Simulation summary

crystal & system & method & remark & mean static permittivity (at fixed strain) & lowest principal static permittivity (at fixed strain) & middle principal static permittivity (at fixed strain) & highest principal static permittivity (at fixed strain) \\
\hline
P42/nmc-phase HfO$_2$ whose cation sites are 18.8% Yb and whose O sites are 4.69% vacant, the vacancies compensating the dopant & stress-free, one quasi-random Hf26Yb6O61 cell & r²SCAN+rVV10 & this method missed its lab check; the tetragonal cell is distorted, and is tetragonal only on average; nearer to cubic than to tetragonal & 26.8 & 23.4 & 26.7 & 30.3 \\
vacancy-compensated Co-doped Hf$_{0.5}$Zr$_{0.5}$O$_2$ (monoclinic, P21/c) with 6.25% Co on cation sites and 3.12% vacancies on O sites & stress-free, one quasi-random Hf15Zr15Co2O62 cell & r²SCAN+rVV10 & - & 17.9 & 15.1 & 18.9 & 19.8 \\